DFT results

Within DFT-r2SCAN, BaRhAl6 [P4/mmm] is found to have an unscreened Drude plasma frequency ħω_p of 4.86 eV, a lowest principal unscreened plasma frequency of 3.37 eV, an energy of the lowest plasmon mode of 12.84 eV, a quasi-static Q_LSPR (−ε_1/ε_2) at 633 nm of 0.12, a solar absorptance of an opaque sample of 39 % and a visible light transmission (VLT) through a 10 nm film of 30 %.